Co3In2Ge2 (C2/m)
functional: r2SCAN + spin-orbit coupling
magnetic anisotropy constant K: 0.28 MJ/m³
E_MAE: 0.066 meV per magnetic atom

Hf2ZrFe4Si4 (Immm)
functional: r2SCAN + spin-orbit coupling
magnetic anisotropy constant K: 0.16 MJ/m³
E_MAE: 0.039 meV per magnetic atom

monoclinic LaCo2Zn2 (C2/m)
functional: r2SCAN + spin-orbit coupling
magnetic anisotropy constant K: 0.39 MJ/m³
E_MAE: 0.11 meV per magnetic atom

CrNiPd4 (C2/m)
functional: r2SCAN + spin-orbit coupling
magnetic anisotropy constant K: 0.32 MJ/m³
E_MAE: 0.085 meV per magnetic atom

CrFe4Rh5 (P4/mmm)
functional: r2SCAN + spin-orbit coupling
magnetic anisotropy constant K: 0.097 MJ/m³
E_MAE: 0.016 meV per magnetic atom
anisotropy field: 0.13 T
magnetic hardness parameter √(K/(μ₀M_s²)): 0.19
theoretical maximum energy product: 180 kJ/m³

orthorhombic Cr3Mn5 (Cmmm)
functional: r2SCAN + spin-orbit coupling
magnetic anisotropy constant K: 0.0027 MJ/m³
E_MAE: 0.0002 meV per magnetic atom

orthorhombic Mn5P (Cmmm)
functional: r2SCAN + spin-orbit coupling
magnetic anisotropy constant K: 0.087 MJ/m³
E_MAE: 0.0087 meV per magnetic atom

CoNi4Rh4 (I4/mmm)
functional: r2SCAN + spin-orbit coupling
magnetic anisotropy constant K: -0.44 MJ/m³
E_MAE: -0.060 meV per magnetic atom

orthorhombic Mo2CrSi (Ama2)
functional: r2SCAN + spin-orbit coupling
magnetic anisotropy constant K: 0.012 MJ/m³
E_MAE: 0.0040 meV per magnetic atom

tetragonal Fe2CoGe (P4/mmm)
functional: r2SCAN + spin-orbit coupling
magnetic anisotropy constant K: 0.35 MJ/m³
E_MAE: 0.035 meV per magnetic atom
anisotropy field: 0.50 T
magnetic hardness parameter √(K/(μ₀M_s²)): 0.38
theoretical maximum energy product: 494 kJ/m³

orthorhombic YCoGa (Pnma)
functional: r2SCAN + spin-orbit coupling
magnetic anisotropy constant K: 0.12 MJ/m³
E_MAE: 0.043 meV per magnetic atom

TiFe2P2 (P-3m1)
functional: r2SCAN + spin-orbit coupling
magnetic anisotropy constant K: 0.35 MJ/m³
E_MAE: 0.074 meV per magnetic atom